1. TaNbTe8 (space group P422): r²SCAN (remark: doubtful: the cell and its end members may not have kept one structure) ΔH_mix relative to TaTe₄ (P4/mcc) and NbTe₄ (P4/mcc) -0.864 meV atom⁻¹